Compound & Space group & Case & Functional & Volume per atom [Å³/atom] \\
\hline
triclinic TaN$_{2}$ & P$\bar{1}$ & - & r2SCAN & 15.0 \\
monoclinic WMo$_{2}$O$_{7}$ & P2$_{1}$ & - & r2SCAN+rVV10 & 11.4 \\
orthorhombic ReBrCl$_{3}$ & Pbca & - & r2SCAN+rVV10 & 25.6 \\
Cu3ZnO4 & Cm & - & r2SCAN & 11.0 \\
TiFeRh3ZnAl2 & Pmm2 & - & r2SCAN & 13.4 \\
Nb2Cr4C3 & P4/nmm & - & r2SCAN & 11.8 \\
orthorhombic Ru$_{3}$Te$_{5}$ & Cmc2$_{1}$ & - & r2SCAN+rVV10 & 22.2 \\
monoclinic Mo$_{2}$CoNiPt$_{3}$ & C2/m & - & r2SCAN & 13.9 \\
AlGe3N5 & P63/m & - & r2SCAN & 11.8 \\
orthorhombic TbTiTaN$_{4}$ & Pbca & - & r2SCAN+rVV10 & 11.4 \\
trigonal Pt$_{3}$C & P$\bar{3}$ & - & r2SCAN & 14.2 \\
ZnPdGa2Te5 & P1 & - & r2SCAN+rVV10 & 28.3 \\
monoclinic Zn$_{4}$HfN$_{4}$ & C2/m & no spin & r2SCAN & 12.4 \\
orthorhombic RbCeHgO$_{3}$ & Pmmn & - & r2SCAN & 19.0 \\
InZr2TiN5 & Cm & - & r2SCAN & 15.2 \\
Y8MnFe4Sc2GaO24 & I41 & - & r2SCAN & 12.7 \\
monoclinic NiAuTe & P2$_{1}$/m & - & r2SCAN+rVV10 & 19.8 \\
monoclinic Pd$_{4}$S$_{5}$ & C2/m & - & r2SCAN+rVV10 & 18.6 \\
La4Ti2ReO12 & R-3 & - & HSE06 & 12.4 \\
rhombohedral Co$_{2}$B$_{6}$O$_{9}$F$_{3}$(NO$_{3}$) & R$\bar{3}$ & - & r2SCAN+U+rVV10 & 9.2 \\
Sr2Sc2Te5 & Immm & - & r2SCAN & 31.7 \\
FeRh3Bi12 & R-3 & - & r2SCAN+rVV10 & 28.0 \\
tetragonal Co$_{2}$IrSn & I4/mmm & - & r2SCAN & 14.0 \\
tetragonal SrTh$_{2}$H$_{6}$ & P4/nmm & - & r2SCAN & 14.1 \\
orthorhombic Sn$_{2}$MoO$_{4}$ & Pbcn & - & r2SCAN+rVV10 & 14.6 \\
orthorhombic ZnPd$_{2}$SiO$_{5}$ & P222$_{1}$ & - & r2SCAN & 12.4 \\
Sr2ZrSe4 & P2/c & - & r2SCAN & 28.7 \\
hexagonal NbCrPt$_{5}$ & P6/mmm & - & r2SCAN & 16.2 \\
GaS2 & C222 & - & r2SCAN+rVV10 & 23.4 \\
monoclinic AgCo(SeO$_{3}$)$_{2}$ & P2$_{1}$/c & - & r2SCAN+U & 12.6 \\
monoclinic Ti$_{2}$Ni$_{4}$P$_{3}$ & Pm & - & r2SCAN+rVV10 & 11.9 \\
triclinic SnS$_{3}$ & P1 & - & r2SCAN+rVV10 & 23.8 \\